{"compound": "Bi segregated at the Σ9 (221)[1-10] symmetric tilt grain boundary in fcc Al", "system": "solute replacing Al at 2.5 Å from the GB plane, coverage of 1 atom per 0.96 nm²", "method": "r²SCAN", "remark": "this method missed its lab check", "segregation energy relative to a substitutional site in bulk Al (negative = favorable segregation) [eV]": -0.56}